Within hybrid DFT (HSE06), CaLiSb (Pnma, no. 62) is found to have a calculated VBM–CBM gap of 1.22 eV.

Within hybrid DFT (HSE06), matlockite-type LaOCl is found to have a calculated VBM–CBM gap of 5.77 eV.

zircon-type VYO₄ was studied in hybrid DFT (HSE06), where its calculated VBM–CBM gap equals 4.49 eV. Experiment gives it a band gap of 3.8 eV.

Within DFT (r2SCAN), V₂Tl₄O₇ (P3̄m1, no. 164) is found to have a calculated VBM–CBM gap of 2.66 eV.

Within hybrid DFT (HSE06), PdICl (R3̄, no. 148) is found to have a calculated VBM–CBM gap of 1.70 eV.

SnMgLaBr (P3̄m1, no. 164) was studied in r2SCAN+rVV10, where its calculated VBM–CBM gap equals 0.76 eV.

Ag₂PS₃ (C2/m, no. 12) was studied in r2SCANh, where its calculated VBM–CBM gap equals 2.63 eV.

MoRh₂O₆ (P3̄1m, no. 162) was studied in hybrid DFT (HSE06), where its calculated VBM–CBM gap equals 0.78 eV.

Ti₂SiO₅ (I4₁/amd, no. 141) was studied in DFT (r2SCAN), where its calculated VBM–CBM gap equals 0.38 eV.

LiFe2CrO4 (C2) was studied in PBE0, where its calculated VBM–CBM gap equals 3.83 eV.

Ra₂NaIO₆ (R3̄m, no. 166) was studied in DFT (r2SCAN), where its calculated VBM–CBM gap equals 3.31 eV.

Within hybrid DFT (HSE06), SrBa₂I₆ (P6̄, no. 174) is found to have a calculated VBM–CBM gap of 4.01 eV.